{"compound": "gas-phase reaction AsH2(iPr) → AsH + C3H8", "method": "ωB97M-V", "magnitude of the transition state's imaginary frequency [cm-1]": 587, "As-H distance in the transition state (breaking bond) [Å]": 1.623, "As-C distance in the transition state (breaking bond) [Å]": 2.323, "C-H distance in the transition state (forming bond) [Å]": 1.313}
{"compound": "gas-phase reaction Ge2H6 + HF → GeH3F + GeH4", "method": "ωB97M-V//PBE0-D3(BJ)", "remark": "not checked against measurements", "reaction enthalpy at 298 K [kJ/mol]": -25.3, "Gibbs energy of reaction at 298 K and 1 bar [kJ/mol]": -24, "Gibbs energy of reaction at 500 K and 1 bar [kJ/mol]": -23, "Gibbs energy of reaction at 700 K and 1 bar [kJ/mol]": -21}
{"compound": "gas-phase dissociation BMe2(NSi2H6) → BMe(NSi2H6) + CH3", "method": "B2GP-PLYP-D3(BJ)//ωB97X-D3(BJ)", "remark": "not checked against measurements", "bond dissociation energy at 0 K [eV]": 4.23}
{"compound": "otherwise uncovered (2×1) Si(001) with SB steps in the rebonded configuration", "system": "reaction H* + H* → H2(g) (recombinative desorption) at two neighbouring rebonded atoms at a step's foot (Si-H and Ge-H), slab model with a 4.73 nm² lateral cell", "method": "transition-state theory on HSE06-D3(BJ)//r2SCAN+rVV10", "remark": "r2SCAN+rVV10 missed its lab check on barriers; a structure isn't fully relaxed; the steps were kept buckled, though a level form with spins is lower in some methods", "log10 of the rate constant of crossing the barrier in s⁻¹ (400 °C)": 0.0, "log10 of the rate constant of crossing the barrier in s⁻¹ (600 °C)": 3.1, "log10 of the rate constant of crossing the barrier in s⁻¹ (800 °C)": 5.1, "log10 of the rate constant of crossing the barrier in s⁻¹ (1000 °C)": 6.4}
{"compound": "C", "space_group": "Fd-3m", "system": "F on C's site, in its lowest form at each charge", "method": "hybrid DFT (HSE06)", "relaxation volume (charge -1, Fermi level at the valence band top) [Å³]": 7.2, "relaxation volume (charge -1, Fermi level at the conduction band bottom) [Å³]": 6.3, "slope of the formation energy with tensile biaxial strain in the (001) plane (charge -1, Fermi level at the valence band top) [meV/%]": -372, "slope of the formation energy with tensile strain under uniaxial stress along [110] (charge -1, Fermi level at the valence band top, minimum over orientations) [meV/%]": -237, "slope of the formation energy with tensile strain under uniaxial stress along [110] (charge -1, Fermi level at the valence band top, maximum over orientations) [meV/%]": -131}
{"compound": "Au_S point defect in suspended monolayer 1T-SnS2", "method": "r2SCAN+rVV10", "remark": "depends on the cell's size; not checked against measurements", "formation energy when neutral (from fcc Au and α-S) [eV]": 2.51}
{"compound": "CsCl-type NiAl(110) / F (6.9 atoms/nm²) / CsCl-type NiAl(110) stack", "system": "bottom layer named first, in-plane close-packed directions parallel", "method": "PBEsol + Landauer transport", "remark": "the same calculation in r2SCAN missed its lab check on sharp joins of pure metals; an idealized interface; a lower structure may exist", "specific resistance [fΩ m²]": 1.02, "mean electron reflection probability [%]": 51.2, "Landauer conductance per area [×10¹⁵ S/m²]": 0.5028}
{"compound": "CH2OH/Ir(211) adsorption system", "method": "RPBE//rev-vdW-DF2", "remark": "the same calculation in rev-vdW-DF2 missed its lab check; some starts fell apart, so it may be short-lived", "formation energy (against CH4(g), H2O(g) and H2(g)) [eV]": 1.02}
{"compound": "amorphous indium-zinc oxide (1:3 In:Zn)", "system": "O atom (of a hydroxyl; neighbours Zn at 1.93 Å (which has 4 O), Zn at 2.06 Å (3 O), In at 2.34 Å (6 O); H at 0.983 Å; 0.98 Å from the defect) at interstitial H (charge -1; as a hydroxyl; nearest metals Zn at 2.2 Å, Zn at 2.4 Å, Zn at 2.4 Å, In at 2.6 Å and Zn at 2.7 Å)", "method": "DFT (r2SCAN)", "remark": "not checked against measurements; a learned potential made the glass; it may ionize in a larger cell; metals trap two of the electrons, and in HSE06 such forms are almost never as stable as charge +1; includes a lasting rearrangement of the glass; without the cell's charged background, about 0.2 eV higher per unit of positive charge; with the core hole its sign may differ", "initial-state O 1s binding-energy shift (relative to its element's mean in the defect-free film) [eV]": 1.01, "initial-state O 1s binding-energy shift (relative to the same atom without the defect) [eV]": 1.02}
{"compound": "the reaction C6H6* → cyclo[CCHCHCHCHCH]* + H* on Si-terminated tetragonal MoSi2(112)", "method": "RPBE//rev-vdW-DF2", "energy of the transition state relative to the gas-phase reactant [eV]": 1.11}
{"compound": "one N2 molecule on a freestanding h-BN monolayer with one hydrogen-passivated nanopore (a six-atom hexagon removed, 6 rim atoms, one H per rim atom)", "method": "transition-state theory on RPBE-D3(0) on r2SCAN+rVV10 geometries", "remark": "not checked against measurements; rough, by a factor of ten or more; no tunnelling", "log10 of the rate of crossing the barrier through the sheet in s⁻¹ (per opening, from the gas at 1 bar, 25 °C)": -16.7, "log10 of the rate of crossing the barrier through the sheet in s⁻¹ (per opening, from the gas at 1 bar, 400 °C)": -4.3}
{"compound": "the reaction AlCl3* + CoCl2* → AlCl4* + CoCl* on Al/Co-terminated CoAl(110)", "method": "harmonic transition-state theory on r2SCAN+rVV10//rev-vdW-DF2", "remark": "the same calculation in rev-vdW-DF2 missed its lab check on barriers; a bond is so stretched that an adsorbate may be little more than its pieces; the energy of spin polarization is rev-vdW-DF2's; the program warned about an electronic state; may be too high, as its change with spin is borrowed; only an estimate, as no saddle converged; the slab's lower magnetic state isn't used", "log10 of the backward rate constant in s⁻¹ (300 °C, per site at unit coverages)": -2.8}
{"compound": "amorphous InGaZnO4 of low density (5.53 g/cm³)", "system": "O atom (of those within 4 Å) whose 1s level changes most at an O vacancy (charge 0)", "method": "r2SCAN with half a core hole", "remark": "such values missed their lab check; a learned potential made the glass; some sites may ionize in a larger cell; some sites include a lasting rearrangement of the glass", "centroid of the O K-edge absorption (over 528 to 548 eV, with 1 eV broadening, calibrated to ZnO's measured peak, mean over 16 sites) [eV]": 538.85, "centroid of the O K-edge absorption (over 528 to 548 eV, with 1 eV broadening, calibrated to ZnO's measured peak, lowest of 16 sites) [eV]": 538.36, "centroid of the O K-edge absorption (over 528 to 548 eV, with 1 eV broadening, calibrated to ZnO's measured peak, highest of 16 sites) [eV]": 539.46, "scatter (1σ) of the centroid of the O K-edge absorption (over 16 sites) [eV]": 0.30, "centroid of the O K-edge absorption (over 528 to 548 eV, with 1 eV broadening, calibrated to ZnO's measured peak, mean over the 3 sites where it's bonded to 2 Ga and 1 Zn) [eV]": 539.12, "centroid of the O K-edge absorption (over 528 to 548 eV, with 1 eV broadening, calibrated to ZnO's measured peak, mean over the 5 sites where it's bonded to 1 In, 1 Ga and 1 Zn) [eV]": 538.87}
{"compound": "the reaction Al(CH3CH(CH2)CH3)3* + Ti(N(CH3)2)2Cl2* → Al(CH3CH(CH2)CH3)3Cl* + Ti(N(CH3)2)2Cl* on Al-terminated Al3Ti(110)", "method": "harmonic transition-state theory on r2SCAN+rVV10//rev-vdW-DF2", "remark": "the same calculation in rev-vdW-DF2 missed its lab check on barriers", "log10 of the forward rate constant in s⁻¹ (200 °C, per site at unit coverages)": 8.0, "log10 of the forward rate constant in s⁻¹ (300 °C, per site at unit coverages)": 9.2, "log10 of the forward rate constant in s⁻¹ (400 °C, per site at unit coverages)": 10.1, "log10 of the backward rate constant in s⁻¹ (300 °C, per site at unit coverages)": 7.7}
{"compound": "clean Rh(111) surface", "system": "surface Rh atom (bonded to 9 Rh, and to Sn of the adsorbate; level with the adsorbate-free surface's top heavy atom; one of 2 alike) beside intact adsorbed Sn(NMe2)4, θ = 1.01 nm⁻²", "method": "r2SCAN ΔSCF on r2SCAN+rVV10 geometries", "remark": "its lab check passed, but had no case like this; partly dissociated, with a bond stretched by over 18%; at best metastable, as a reacted form is lower", "core-level Rh 3d5/2 binding energy (from the Fermi level, calibrated to one measured line) [eV]": 306.79, "core-level Rh 3d5/2 binding-energy shift (relative to the substrate's own line) [eV]": -0.43, "initial-state part of the Rh 3d5/2 shift (relative to the substrate's own line) [eV]": -0.55, "final-state (screening) part of the Rh 3d5/2 shift (relative to the substrate's own line) [eV]": 0.12}
{"compound": "surface reaction Mo(cyclo[CCHCHCHCH])(CH2CHCH2)(CO)2_ads → Mo(CH2CHCH2)(CO)2_ads + cyclo[CCHCHCHCH]_ads on Mo(321)", "method": "optB88-vdW//rev-vdW-DF2", "remark": "the same calculation in rev-vdW-DF2 missed its lab check; the saddle has no imaginary mode on a rigid slab", "activation barrier from the adsorbed reactant [eV]": 0.42}